Simulation summary

| compound | symmetry | theory | remark | electron-phonon mass enhancement parameter λ | electron mean free path (EMFP) at 300 K [nm] |
|---|---|---|---|---|---|
| ordered Si0.5Sn0.5 | I2_13 | r2SCAN meta-GGA | doubtful | 0.924 | 2.147 |